Simulation summary

Al2Ga3P3S3 in Pmm2, P monovacancy, site 1c at 0.5 0 0.74
functional: HSE06
remark: further charges may be stable
trap level E_t − E_v (+3/+1): 0.20 eV
trap depth E_c − E_t (+3/+1): 2.47 eV
trap level E_t − E_v (−1/−3): 2.32 eV
trap depth E_c − E_t (−1/−3): 0.35 eV

PtOF2 in Pca21, F on O's site
functional: HSE06
trap level E_t − E_v (0/−1): 1.89 eV
trap depth E_c − E_t (0/−1): 0.53 eV

Te2Se in P63mc, Se vacancy
functional: DD-RSH-CAM
remark: further charges may be stable
trap level E_t − E_v (+2/0): 0.59 eV
trap depth E_c − E_t (+2/0): 0.11 eV

Ga2CuAsS2 in I-4m2, S monovacancy
functional: HSE06
trap level E_t − E_v (0/−1): 0.54 eV
trap depth E_c − E_t (0/−1): 0.62 eV
trap level E_t − E_v (−1/−2): 1.12 eV
trap depth E_c − E_t (−1/−2): 0.04 eV